Simulation summary

Within PBEsol, triclinic AgPbAsO₄ (P1̄, No. 2) is found to have a bulk modulus of 41 GPa.
Within vdW-DF3-opt1, trigonal Al₃PBi₂ (P3m1, No. 156) is found to have a density of states within about 0.2 eV of the Fermi level of 0.052 states/eV per atom.